Simulation summary

tantalum-doped c-SrTiO3 (Pm-3m) (Ta on 6.25% of Ti sites, 1.0×10²¹ Ta atoms per cm³), periodic array of neutral dopants, at the undoped r2SCAN lattice, no spin-orbit coupling / LAK on r2SCAN geometries (remark: the same calculation in HSE06 missed its lab check; forms that distort the whole host were lower) / theoretical bandgap shift upon doping, measured between the host-like band edges 0.130 eV
AlSb (F-43m) with a substitutional silicon concentration of 1.1×10²¹ cm⁻³ (6.25% of the antimony sublattice), periodic array of neutral dopants, at the undoped r2SCAN+rVV10 lattice, no spin-orbit coupling / LAK on r2SCAN geometries (remark: the same calculation in HSE06 missed its lab check) / theoretical bandgap shift upon doping, measured between the host-like band edges -0.041 eV
Cl-substituted 2H-MoS2 (P63/mmc, 1.56% of S replaced, N_Cl = 5.8×10²⁰ cm⁻³), bulk layered crystal, periodic array of neutral dopants, at the undoped r2SCAN+rVV10 lattice, site symmetry m, no spin-orbit coupling / TASK on r2SCAN+rVV10 geometries (remark: not checked against measurements; another form is close in energy, and other methods may prefer it; other states lie between the host-like edges; the band edge that is followed isn't the host's outermost in this method) / theoretical bandgap shift upon doping, measured between the host-like band edges 0.002 eV
In2O3 (Ia-3) with Br on 2.08% of the O sites (9.5×10²⁰ cm⁻³), periodic array of neutral dopants, at the undoped r2SCAN lattice, no spin-orbit coupling / HSE06 on r2SCAN geometries (remark: this method missed its lab check) / theoretical bandgap shift upon doping, measured between the host-like band edges -0.076 eV